Relaxed structures from a DFT study of CH4 adsorbed on bare rutile GeO2(110)

They can include metastable forms and reference structures, such as a clean host or a free molecule. Learned potentials proposed many of the starting structures, and made any amorphous part.

A slab (CGe48H4O96), relaxed in r2SCAN+rVV10 with the first 72 atoms held:
149
Lattice="10.6193 0 0 3.3333 10.0826 0 0 0 29" pbc="T T F"
O 6.471 0.84 5
O 8.796 2.521 5
O 11.121 4.201 5
O 2.828 5.881 5
O 5.153 7.562 5
O 7.479 9.242 5
Ge 5.308 0 6.067
Ge 7.633 1.681 6.067
Ge 9.959 3.361 6.067
Ge 12.284 5.041 6.067
Ge 3.99 6.722 6.067
Ge 6.316 8.402 6.067
O 8.778 0.096 6.162
O 4.163 1.584 6.163
O 11.103 1.776 6.162
O 6.489 3.264 6.163
O 2.809 3.457 6.162
O 8.814 4.944 6.163
O 5.135 5.137 6.162
O 11.139 6.625 6.163
O 7.46 6.818 6.162
O 2.846 8.305 6.163
O 9.786 8.498 6.162
O 5.171 9.986 6.163
Ge 10.618 0 6.459
Ge 2.324 1.68 6.459
Ge 4.649 3.361 6.459
Ge 6.975 5.041 6.459
Ge 9.3 6.722 6.459
Ge 11.626 8.402 6.459
O 6.47 0.84 7.44
O 8.796 2.52 7.44
O 11.121 4.2 7.44
O 2.827 5.881 7.44
O 5.153 7.561 7.44
O 7.478 9.242 7.44
O 10.617 0 8.256
O 2.323 1.68 8.256
O 4.649 3.361 8.256
O 6.974 5.041 8.256
O 9.299 6.722 8.256
O 11.625 8.402 8.256
Ge 6.47 0.84 9.282
Ge 8.795 2.52 9.282
Ge 11.121 4.2 9.282
Ge 2.827 5.881 9.282
Ge 5.152 7.561 9.282
Ge 7.478 9.242 9.282
O 8.347 0.692 9.391
O 4.593 0.988 9.39
O 10.672 2.372 9.391
O 6.918 2.668 9.39
O 2.378 4.053 9.391
O 9.244 4.349 9.39
O 4.704 5.733 9.391
O 11.569 6.029 9.39
O 7.029 7.413 9.391
O 3.276 7.71 9.39
O 9.355 9.094 9.391
O 5.601 9.39 9.39
Ge 1.161 0.84 9.512
Ge 3.486 2.52 9.512
Ge 5.811 4.201 9.512
Ge 8.137 5.881 9.512
Ge 10.462 7.562 9.512
Ge 12.788 9.242 9.512
O 10.617 -0.001 10.677
O 2.323 1.68 10.677
O 4.649 3.36 10.677
O 6.974 5.041 10.677
O 9.3 6.721 10.677
O 11.625 8.402 10.677
O 11.118 4.199 11.25
O 2.827 5.881 11.248
O 5.152 7.562 11.249
O 7.478 9.242 11.248
O 6.472 0.842 11.25
O 8.795 2.521 11.254
Ge 5.308 0.001 12.41
Ge 7.635 1.682 12.42
Ge 9.956 3.359 12.42
Ge 12.282 5.04 12.409
Ge 3.989 6.721 12.412
Ge 6.315 8.402 12.412
O 8.741 0.147 12.537
O 4.2 1.532 12.534
O 11.066 1.827 12.537
O 6.524 3.214 12.537
O 2.772 3.508 12.534
O 8.85 4.894 12.537
O 5.096 5.189 12.534
O 11.176 6.574 12.534
O 7.422 6.87 12.534
O 2.882 8.253 12.534
O 9.748 8.55 12.534
O 5.208 9.934 12.534
Ge 10.617 0 12.643
Ge 2.323 1.68 12.644
Ge 4.648 3.361 12.643
Ge 6.974 5.041 12.643
Ge 9.299 6.722 12.643
Ge 11.625 8.402 12.643
O 6.467 0.838 13.668
O 8.795 2.52 13.682
O 11.124 4.203 13.667
O 2.827 5.881 13.668
O 5.152 7.562 13.669
O 7.478 9.242 13.669
O 2.326 1.678 14.485
O 4.646 3.362 14.485
O 6.971 5.045 14.484
O 9.298 6.725 14.485
O 11.625 8.399 14.485
O 3.333 10.078 14.484
Ge 6.469 0.839 15.461
Ge 8.796 2.521 15.491
Ge 11.121 4.201 15.46
Ge 2.827 5.881 15.462
Ge 5.152 7.562 15.463
Ge 7.477 9.242 15.463
O 10.641 2.426 15.746
O 9.285 4.303 15.746
O 8.305 0.739 15.752
O 4.63 0.935 15.762
O 6.95 2.615 15.752
O 2.341 4.106 15.761
O 4.666 5.786 15.761
O 11.608 5.977 15.761
O 6.991 7.466 15.762
O 3.313 7.657 15.761
O 9.316 9.146 15.762
O 5.638 9.338 15.762
Ge 1.161 0.842 15.854
Ge 3.485 2.52 15.86
Ge 5.809 4.2 15.852
Ge 8.138 5.881 15.853
Ge 10.461 7.561 15.86
Ge 12.786 9.241 15.852
O 10.614 0.002 16.922
O 2.321 1.68 16.926
O 4.649 3.361 16.926
O 6.975 5.038 16.922
O 9.299 6.719 16.926
O 11.625 8.402 16.926
H 9.303 1.754 18.069
H 8.23 3.241 18.066
C 8.974 2.649 18.602
H 9.84 3.274 18.814
H 8.522 2.324 19.538

A slab (CGe48H4O96), relaxed in r2SCAN+rVV10 with the first 72 atoms held:
149
Lattice="10.6193 0 0 3.3333 10.0826 0 0 0 29" pbc="T T F"
O 6.471 0.84 5
O 8.796 2.521 5
O 11.121 4.201 5
O 2.828 5.881 5
O 5.153 7.562 5
O 7.479 9.242 5
Ge 5.308 0 6.067
Ge 7.633 1.681 6.067
Ge 9.959 3.361 6.067
Ge 12.284 5.041 6.067
Ge 3.99 6.722 6.067
Ge 6.316 8.402 6.067
O 8.778 0.096 6.162
O 4.163 1.584 6.163
O 11.103 1.776 6.162
O 6.489 3.264 6.163
O 2.809 3.457 6.162
O 8.814 4.944 6.163
O 5.135 5.137 6.162
O 11.139 6.625 6.163
O 7.46 6.818 6.162
O 2.846 8.305 6.163
O 9.786 8.498 6.162
O 5.171 9.986 6.163
Ge 10.618 0 6.459
Ge 2.324 1.68 6.459
Ge 4.649 3.361 6.459
Ge 6.975 5.041 6.459
Ge 9.3 6.722 6.459
Ge 11.626 8.402 6.459
O 6.47 0.84 7.44
O 8.796 2.52 7.44
O 11.121 4.2 7.44
O 2.827 5.881 7.44
O 5.153 7.561 7.44
O 7.478 9.242 7.44
O 10.617 0 8.256
O 2.323 1.68 8.256
O 4.649 3.361 8.256
O 6.974 5.041 8.256
O 9.299 6.722 8.256
O 11.625 8.402 8.256
Ge 6.47 0.84 9.282
Ge 8.795 2.52 9.282
Ge 11.121 4.2 9.282
Ge 2.827 5.881 9.282
Ge 5.152 7.561 9.282
Ge 7.478 9.242 9.282
O 8.347 0.692 9.391
O 4.593 0.988 9.39
O 10.672 2.372 9.391
O 6.918 2.668 9.39
O 2.378 4.053 9.391
O 9.244 4.349 9.39
O 4.704 5.733 9.391
O 11.569 6.029 9.39
O 7.029 7.413 9.391
O 3.276 7.71 9.39
O 9.355 9.094 9.391
O 5.601 9.39 9.39
Ge 1.161 0.84 9.512
Ge 3.486 2.52 9.512
Ge 5.811 4.201 9.512
Ge 8.137 5.881 9.512
Ge 10.462 7.562 9.512
Ge 12.788 9.242 9.512
O 10.617 -0.001 10.677
O 2.323 1.68 10.677
O 4.649 3.36 10.677
O 6.974 5.041 10.677
O 9.3 6.721 10.677
O 11.625 8.402 10.677
O 6.472 0.842 11.25
O 2.827 5.881 11.248
O 5.152 7.562 11.249
O 7.478 9.242 11.248
O 8.795 2.521 11.254
O 11.118 4.199 11.25
Ge 5.308 0.001 12.409
Ge 7.635 1.682 12.42
Ge 9.956 3.359 12.42
Ge 12.282 5.04 12.41
Ge 3.989 6.721 12.412
Ge 6.315 8.402 12.412
O 8.741 0.147 12.537
O 4.199 1.533 12.534
O 11.066 1.827 12.536
O 6.525 3.214 12.537
O 2.772 3.508 12.534
O 8.85 4.894 12.537
O 5.097 5.189 12.534
O 11.176 6.574 12.534
O 7.422 6.87 12.534
O 2.882 8.254 12.534
O 9.748 8.55 12.533
O 5.208 9.934 12.534
Ge 10.617 0 12.643
Ge 2.323 1.68 12.643
Ge 4.648 3.361 12.644
Ge 6.974 5.041 12.643
Ge 9.299 6.722 12.643
Ge 11.625 8.402 12.643
O 6.467 0.838 13.667
O 8.796 2.521 13.682
O 11.124 4.203 13.668
O 2.827 5.881 13.669
O 5.152 7.562 13.669
O 7.478 9.242 13.668
O 2.325 1.679 14.485
O 4.645 3.363 14.485
O 6.971 5.045 14.484
O 9.299 6.725 14.484
O 11.625 8.399 14.485
O 3.334 10.079 14.484
Ge 6.469 0.84 15.46
Ge 8.795 2.52 15.491
Ge 11.122 4.202 15.461
Ge 2.827 5.882 15.463
Ge 5.152 7.562 15.463
Ge 7.478 9.242 15.462
O 8.305 0.739 15.746
O 6.95 2.615 15.746
O 4.63 0.935 15.761
O 10.64 2.427 15.752
O 2.341 4.106 15.762
O 9.285 4.302 15.751
O 4.666 5.786 15.762
O 11.608 5.978 15.761
O 6.991 7.467 15.761
O 3.314 7.658 15.762
O 9.316 9.146 15.761
O 5.639 9.338 15.761
Ge 1.162 0.842 15.852
Ge 3.486 2.521 15.86
Ge 5.811 4.199 15.853
Ge 8.138 5.883 15.852
Ge 10.462 7.562 15.86
Ge 12.786 9.243 15.853
O 10.616 0.003 16.921
O 2.322 1.68 16.926
O 4.651 3.361 16.926
O 6.977 5.039 16.921
O 9.299 6.721 16.925
O 11.625 8.404 16.926
H 9.365 1.803 18.064
H 8.292 3.291 18.064
C 8.623 2.399 18.6
H 7.757 1.775 18.818
H 9.079 2.728 19.532
